Simulation summary

trigonal Ta<sub>2</sub>N (No. 162), vacancy-mediated vanadium diffusion, substitutional on the Ta site, paired with a Ta vacancy, chemical potentials limited by the elemental phases or spontaneous vacancy formation, competing compounds neglected | PBEsol on r2SCAN geometries (remark: the same calculation in r2SCAN missed its lab check; diffusion in real samples may be far faster) | E<sub>a</sub> for diffusion, equilibrium c<sub>v</sub>, Ta-rich 6.16 eV | E<sub>a</sub> for diffusion, equilibrium c<sub>v</sub>, N-rich 4.57 eV
a-InGaZnO<sub>4</sub> model prepared by cooling at 3 K/ps, Zn atom (bonded to 4 O; 3.30 Å from the defect) at an O vacancy holding two H (charge 0; as two H on metals; the missing O was bonded to 2 In and 2 Zn; nearest metals In at 2.0 Å, Zn at 2.0 Å, Zn at 2.2 Å, In at 2.7 Å and Ga at 3.3 Å) | LAK on r2SCAN geometries (remark: such values missed their lab check; a learned potential made the glass) | ⁶⁷Zn NQCC (C_Q) -17.5 MHz
HCOOH(ads) on Ru(0001) precovered with cyclopentadienyl (Cp) groups at 1.3 per nm², A = 1.59 nm² | rev-vdW-DF2 (remark: this method missed its lab check on clean surfaces) | E<sub>ad</sub> (negative = bound) -0.83 eV
perovskite SrZrO<sub>3</sub> with 2 substitutional Ta_Zr and 1 V_Sr in 8 formula units, most stable configuration found, fully relaxed, P1 symmetry, pseudocubic a ≤ b ≤ c | DFT (LDA) (remark: the same calculation in PBEsol on the r2SCAN+rVV10 structure missed its lab check) | high-frequency dielectric constant along a 4.73 | high-frequency dielectric constant along b 4.71 | optical-frequency dielectric constant for E ∥ c 4.79
amorphous In-Zn oxide (In:Zn = 5:1), O atom (bonded to 2 In and 1 Zn; 3.46 Å from the defect) at an O vacancy (charge +2; the missing O was bonded to 4 In; nearest metals In at 2.3 Å, In at 2.7 Å, In at 2.7 Å, In at 2.8 Å and In at 3.4 Å) | LAK on r2SCAN geometries (remark: such values missed their lab check; a learned potential made the glass) | ¹⁷O C_Q 4.19 MHz
Sb substituting for Si at the coincidence interface of tetragonal MoSi<sub>2</sub>(110) with bilayer graphene, lowest-energy site, 1 solute per 0.71 nm², 4:13 surface-cell match, 13.9° rotation, graphene strained 2.1% and 1.8% | r2SCAN+rVV10 (remark: an idealized interface, with no sites tried inside the graphene) | nearest Si neighbour distance from the Sb solute 2.71 Å | nearest Mo neighbour distance from the Sb solute 2.74 Å | nearest C neighbour distance from the Sb solute 2.94 Å | q<sub>Bader</sub> of the Sb solute -0.05 e | Hirshfeld magnetic moment on the Sb solute atom 0.00 Bohr magnetons | Voronoi cell volume of the Sb solute 18.9 Å³
ZnO (hexagonal, P63mc) with 6.25% V occupancy on the Zn site (2.6×10²¹ cm⁻³), non-SOC calculation, ordered array of neutral impurities, host at its undoped r2SCAN lattice constants | HSE06 on r2SCAN geometries (remark: this method missed its lab check; the Fermi level is uncertain) | Fermi level with the valence band maximum set to zero 4.070 eV | absorption-edge blueshift 1.775 eV
InAs, Pb on the In site, defect charge +1, concentration 1e20 cm⁻³, carrier-phonon scattering not included | HSE06 (partly with r2SCAN force constants) + T-matrix and Boltzmann transport (remark: the same calculation in r2SCAN missed its lab check on dopants that give free carriers; the defect's scattering is probably a little low) | k<sub>L</sub> (T = 200 K) 27.3 W/m·K | k<sub>L</sub> (T = 400 K) 14.3 W/m·K | k<sub>L</sub> (T = 600 K) 9.40 W/m·K